Computed values

protolytic equilibrium [Sn(H₂PO₄)(OH)₃(H₂O)₂] ⇌ [Sn(HPO₄)(OH)₃(H₂O)₂]⁻ + H⁺ in aqueous medium, ligand, in any protonation state: phosphate | ωB97M-V/SMD//B3LYP-D4 with 12 explicit outer waters (remark: this method missed its lab check; the method's mean absolute error on like measurements is 1.6 log units) | dissociation constant (pKa, 25 °C): 3.0 | ΔG° of reaction at 25 °C: 17.2 kJ/mol
a-InGaO (In:Ga = 1:5), O atom (bonded to 3 Ga; 2.71 Å from the defect) at interstitial H (charge +1; as a hydroxyl; nearest metals Ga at 2.4 Å, Ga at 2.6 Å, Ga at 2.7 Å, In at 2.8 Å and In at 2.9 Å) | r2SCAN (remark: such values missed their lab check; a learned potential made the glass) | ¹⁷O QCC (C_Q): 4.69 MHz | η (EFG): 0.57
the reaction CH3NC(CH3)O* + O* → CH3C(O)NCH2* + OH* on Co(0001) | RPBE//rev-vdW-DF2 (remark: not checked against measurements) | reaction energy with each species adsorbed separately: 0.46 eV
MgZnO₂:Sb (space group Pmc2₁) with Sb substituting 6.25% of Mg, [Sb_Mg] = 1.3×10²¹ cm⁻³, ordered alloy, periodic array of neutral dopants, at the undoped r2SCAN lattice, site symmetry m, no spin-orbit coupling | HSE06 on r2SCAN geometries (remark: not checked against measurements; another form is close in energy, and other methods may prefer it; the valence band edge is ill-defined) | calculated average energy of the Sb s in-gap band measured from the valence-band maximum: 0.940 eV | calculated lower edge of the Sb s gap level relative to the VBM: 0.93 eV | calculated energy of the top of the Sb s gap level above E_v: 0.960 eV | fractional occupation of the Sb s level in the band gap: 100 % | Sb localization of the in-gap Sb-s level: 28 %
a-InGaZnO (In:Ga:Zn = 1:4:1), Ga atom (bonded to 6 O; 3.65 Å from the defect) at interstitial H (charge +1; as a hydroxyl; nearest metals Ga at 2.5 Å, Ga at 2.6 Å, Ga at 2.6 Å, Ga at 3.1 Å and Ga at 3.2 Å) | r2SCAN (remark: not checked against measurements; a learned potential made the glass; without the cell's charged background, about 0.2 eV higher per unit of positive charge; with the core hole its sign may differ) | Ga 1s BE shift (initial state only) vs. mean Ga BE of the defect-free film: 0.09 eV | Ga 1s binding energy shift in the initial-state approximation, relative to the same atom without the defect: 0.22 eV
aqueous-phase reaction of H2O with Si(OH)₃-SiH₂F (Si cluster model) that breaks the Si-Si bond, 3 further explicit waters, in pure water, associative path | DLPNO-CCSD(T)/CBS//B3LYP-D4 plus ωB97M-V/SMD solvation (remark: this method missed its lab check) | Gibbs free energy of the reactant complex relative to the separated reactants at 25 °C: 14.6 kJ/mol | Gibbs free energy of the first transition state (Si-O bond formation) relative to the separated reactants at 25 °C: 52.4 kJ/mol | free energy of intermediate 1 (adduct) at 25 °C with respect to the separated reactants: 50.4 kJ/mol | free energy of the second transition state (Si–Si bond breaking with hydrogen transfer) with respect to the isolated reactants at 25 °C: 114.2 kJ/mol | free energy of intermediate 2, with the bond cleaved and a new group on the centre, relative to the isolated reactants at 25 °C: 79.9 kJ/mol | free energy of the third transition state (3 hydrogen transfers) relative to the isolated reactants at 25 °C: 81.1 kJ/mol
amorphous Ta2O5 with 4.7 OH per nm², surface O atom (bonded to Ta, and to Ta of the adsorbate; 1.0 Å below the adsorbate-free surface's top heavy atom) beside the adsorbed product of the step O-H* + TaCl5 → O-TaCl4* + HCl, coverage 0.79 per nm² | HSE06 ΔSCF on r2SCAN+rVV10 geometries (remark: its lab check passed, but had no case like this; one small patch, and a learned potential made the glass; the surface is metastable, as it has a lower form; the product may have lower forms) | BE(O 1s) relative to E_vac of the surface prior to adsorption (single-line experimental calibration): 535.98 eV | XPS chemical shift of O 1s from the substrate component: 0.67 eV
cleavage of fluorine from surface-bound SiF₃N(CH₃)₂, with SiF₂N(CH₃)₂ and F both staying adsorbed, on Mo₅Si₃(110) terminated by silicon | harmonic transition-state theory on rev-vdW-DF2 (remark: this method missed its lab check on barriers) | base-10 logarithm of the forward reaction rate constant in s⁻¹ at 200 °C: 2.7 | base-10 logarithm of the forward reaction rate constant in s⁻¹ at 300 °C: 4.0 | base-10 logarithm of the forward reaction rate constant in s⁻¹ at 400 °C: 4.9 | lg(k_rev/s⁻¹) at 300 °C, site-normalised, unit coverages: 0.5 | common logarithm of the reaction probability per molecule striking the surface from the gas at 300 °C: -8.8
NbP (#109), unsupported (112) film with a thickness of 0.66 nm, made, 6 atomic layers, unlike faces with the top one Nb-terminated, with 3.4 H atoms/nm² adsorbed in an ordered layer on the top face, 300 K, current along [1-10] | PBEsol + non-self-consistent spin-orbit coupling on rescaled r2SCAN geometries (remark: not checked against measurements; for the clean film: functionals differ widely on its moments) | ballistic conductance ratio G/G_clean (same crystallographic direction): 0.580
cubic Y₂O₃ (#206), Cu incorporated on the Y sublattice, charge -2, on the Y site with 6 O at 2.25 to 2.33 Å, atom: O with 3 Y at 2.13 to 2.22 Å, 2.6 Å from the defect | r2SCAN ΔSCF (remark: such values missed their lab check) | change in oxygen 1s binding energy from its perfect-crystal value: -1.27 eV | initial-state O 1s binding-energy shift with respect to the pristine crystal: -1.25 eV | ΔE_B(O 1s) due to final-state effects (vs. the pristine host): -0.02 eV
interstitial H near the Al₂O₃/In-terminated InAs(001) interface, 0.1 Å into the amorphous Al2O3 from interface 2, the lower cation-terminated (001) face of InAs against Al2O3, bonded to 1 O at charge +1, bonded to 1 O at charge -1 | HSE06 (remark: one site in one model; one charge is only metastable; includes a wider rearrangement of the stack; the H stays a proton, with its electrons on the stack's own atoms; a charge may be bound only by the small cell; an unsure charge correction; this method missed its lab check) | energy of the +1/0 transition level relative to the valence-band edge of InAs: 0.79 eV | E_C − E_t (+1/0, InAs): -0.55 eV | thermodynamic transition level ε(+1/0) relative to the valence band maximum of amorphous Al₂O₃: 2.63 eV | E_C − E_t (+1/0, a-Al₂O₃): 2.81 eV | energy of the 0/-1 transition level relative to the valence-band edge of InAs: 0.76 eV | E_C − E_t (0/-1, InAs): -0.51 eV
a-InGaZnO (In:Ga:Zn = 1:1:4), O atom (of a hydroxyl; neighbours Zn at 1.99 Å (which has 4 O), Ga at 2.01 Å (4 O), Zn at 2.25 Å (4 O); H at 0.992 Å; 0.99 Å from the defect) at interstitial H (charge +1; as a hydroxyl; nearest metals Zn at 2.4 Å, Ga at 2.4 Å, Zn at 2.6 Å, In at 2.7 Å and Ga at 3.3 Å) | r2SCAN with a full core hole (remark: such values missed their lab check; a learned potential made the glass; includes a lasting rearrangement of the glass) | O K-edge onset energy relative to that of the same atom in the defect-free cell: 1.85 eV | O K-edge XAS centroid shift vs. the same atom in the defect-free structure: 0.69 eV